First-principles data

According to r²SCAN+rVV10, the reaction O-GaEt2* + O3 → O-GaEt(CH2CH2-OOOH)* (oxidant's insertion; following O-H* + GaEt3 → O-GaEt2* + C2H6; the grafted Ga is bonded to one O and one OH of the surface) on α-cristobalite SiO2(101) with 4.9 single silanols per nm² (1.63 nm² cell) (remark: not checked against measurements; a higher saddle may lie on the way; a lower path may exist; one determinant describes ozone poorly) has an apparent barrier referenced to separated reactants of -0.22 eV and a reverse barrier of 2.01 eV. At the PBEsol ΔSCF on r²SCAN+rVV10 geometries level, a surface In atom (bonded to 5 O, and to I of the adsorbate; 0.8 Å below the adsorbate-free surface's top heavy atom) beside reacted SiH2I2 (split into H2ISi (on O) and I (on In)) on (111)-oriented bixbyite In₂O₃ with a bare surface (adsorbate coverage of 0.56 per nm²) (remark: its lab check passed, but had no case like this; its calibration, in a metal, may not carry over; other products may be lower) shows an In 3d5/2 BE (vs. E_vac of the adsorbate-free surface, one-point calibration to experiment) of 449.18 eV.